At the HSE06-D3(BJ)//r2SCAN+rVV10 level, the etch step (*Si)3Si• + HBr(g) → (*Si)3SiBr + H(g) (the dangling bond taking Br from HBr) on Si(111) surface with each topmost Si atom bonded to one H atom (1.15 nm² slab model) (remark: its k-points omit Γ, so the gap may be too wide) shows a position of the slab's lowest empty electronic level after the step and loss of any gaseous product (vacuum level set to zero) of -3.65 eV.
At the r2SCAN+rVV10 level, the reaction Br* + H* → HBr(g) (recombinative desorption) at the two atoms of one dimer (Ge-Br and Ge-H) on (2×1)-reconstructed Si(001) slab with the remaining surface sites capped by Cl atoms (lateral cell size 2.36 nm²) (remark: its k-points omit Γ, so the gap may be too wide) shows a slab ε_LUMO referenced to the vacuum level (after the step, any evolved gas removed) of -4.98 eV.
According to HSE06-D3(BJ)//r2SCAN+rVV10, the etch step (*O)SiF3 + CF4(g) → *OCF3 + SiF4(g) (CF4 breaking the last Si-O back bond; once the site has reacted with 2 HF) on amorphous SiO2 with 4.1 OH per nm² (at the Si that starts bonded to F at 1.56, F at 1.57, F at 1.57 and O at 1.60 Å, whose 1.60 Å bond breaks, 1.45 nm² cell) (remark: one patch of a glass that a learned potential made; one site of one small amorphous model; the surface is metastable, as it has a lower form) has a position of the slab's lowest empty electronic level after the step and loss of any gaseous product (vacuum level set to zero) of -1.75 eV.
At the r2SCAN+rVV10 level, the etch step (*Ge)3GeH + H2O(g) + H2O(g) → (*Ge)2GeH(OH) + *GeH + H2O(g) (H2O breaking the Ge-Ge back bond, with a second H2O as the proton's relay) on Ge(111) surface with each topmost Ge atom bonded to one H atom (1.25 nm² slab model) (remark: its k-points omit Γ, so the gap may be too wide) shows a position of the slab's lowest empty electronic level after the step and loss of any gaseous product (vacuum level set to zero) of -3.01 eV.